DFT results

| formula | space group | case | functional | result |
|---|---|---|---|---|
| rutile CrO2 | P42/mnm | (100) surface, 11.0 Å film | PBE | DOS near EF (about ±0.2 eV) 0.337 states/eV per atom; spin polarization near the Fermi level 100 %; maximum site-projected spin moment 2.182 Bohr magnetons |
| In2Al3P5 | Imm2 | (100) surface, 8.0 Å film | r2SCAN | EA 3.96 eV |